O vacancy near an interface of the HfO₂/SiO₂/Si(001) stack, second SiO₂/HfO₂ interface (3), 1.7 Å into the amorphous SiO₂, at a site bonded to 2 Si
functional: hybrid DFT (HSE06)
remark: one site in one model
total spin moment in charge state 0: 0.00 Bohr magnetons
minimum silicon–silicon separation across the vacancy in the 0 charge state: 2.49 angstrom

O interstitial in the interfacial region of Al₂O₃ on As-terminated (001) In₀.₅Ga₀.₅As, 3.1 Å into the In0.5Ga0.5As from interface 1, the upper As-terminated (001) face of In0.5Ga0.5As against Al2O3, bonded to 1 As + 1 Ga at charge 0, bonded to 1 Al + 1 Ga at charge -2
functional: hybrid DFT (HSE06)
remark: one site in one model
total spin moment in charge state 0: 0.00 Bohr magnetons
shortest bond distance from the O atom, to a neighbouring As, charge state 0: 1.762 angstrom
IAO charge of the O atom, charge state 0: -0.81 e

near-interface In_Al in an a-Al₂O₃/a-In₃GaZn₂O₈ stack, 5-coordinated site (all O) in amorphous Al₂O₃, 1.0 Å away from interface 2
functional: hybrid DFT (HSE06)
remark: one site in one model
total spin moment in charge state 0: 0.00 Bohr magnetons
shortest bond distance from the In atom, to a neighbouring O, charge state 0: 2.059 angstrom
IAO charge of the In atom, charge state 0: 1.30 e

Ga vacancy decorated with H near the interface of an Al₂O₃ overlayer on GaN(0001), 3.4 Å into the GaN from its (0001) gallium-face interface with Al₂O₃ (interface 1)
functional: hybrid DFT (HSE06)
remark: one site in one model
total spin moment in charge state 0: 2 Bohr magnetons
shortest bond distance from the H atom, to a neighbouring N, charge state 0: 1.025 angstrom
IAO charge of the H atom, charge state 0: 0.31 e
largest atomic Hirshfeld spin population, on N, charge state 0: 0.74 Bohr magnetons